DFT results

Experimentally, Cu3SbSe4 (I-42m) has a formation enthalpy of -178.6 kJ/mol (298 K, EMF).
Task: estimate the r2SCAN+rVV10 result for Cu3SbSe4 [I-42m].
Answer: energy of formation -0.22 eV per atom

Q: What does r2SCAN+rVV10 give for cubic La₄Ir₃ [No. 220]?
A: The energy of formation is -0.72 eV per atom.

Q: What does r2SCAN give for HfSbN [R-3m]?
A: The energy of formation is -1.10 eV per atom.

Task: estimate the r2SCAN result for monoclinic Li₇Hf₁₄N₁₈ [No. 12].
Answer: energy of formation -1.68 eV per atom